According to r2SCAN meta-GGA, Cu₂HgSiSe₂S₂ (C2) has a stiffness coefficient c44 of 39.9 GPa, a stiffness coefficient c55 of 23.5 GPa, a stiffness coefficient c66 of 38.4 GPa, a stiffness coefficient c15 of -11.7 GPa, a stiffness coefficient c25 of -0.2 GPa and a stiffness coefficient c35 of 6.6 GPa.
At the PBEsol on HSE06 bands + SOC level, hole-type charge carriers in ordered Cd₀.₇₅Zn₀.₂₅Te (P4̄3m) shows a total density-of-states effective mass at 300 K of 0.83 mₑ, an effective DOS N_eff (T = 300 K) of 1.9 ×10¹⁹ per cm³, a modeled Seebeck coefficient at a carrier concentration of 1 × 10¹⁸ cm⁻³ and 300 K of 450 μV K⁻¹, a highest model-predicted power factor (PF) at 300 K of 14 μW/(cm K²), an ε_∞ of 7.20 and a total dielectric constant (electronic + ionic) of 10.1.